Calculated properties

Mg2HgZnSeTe3 (Cm); DFT (LDA) (remark: doubtful: it includes the strain energy of another functional's geometry); mixing energy relative to Mg3ZnSeTe3 and Hg3ZnSeTe3 in the Cm structure 19.43 meV/atom